Computed values

DFT (r2SCAN) predicts that Ga on Al's site at the Al core of the 30° Shockley partial in AlSb in F-43m (Burgers vector 1/6⟨112⟩, line along ⟨110⟩, glide plane (111), core structure: glide set, with its core atoms paired along the line, one defect per 17.5 Å of line) has a shortest interatomic distance to Ga at the core in charge state 0 of 2.55 angstrom, a Loewdin partial charge of the gallium atom at the dislocation core, for overall defect charge 0 of -0.24 e, a distance r from the core center, most stable site, charge state 0 of 0.6 angstrom and an excess Voronoi volume of its most stable site in the clean dislocation core, for charge state 0 of -3.7 %.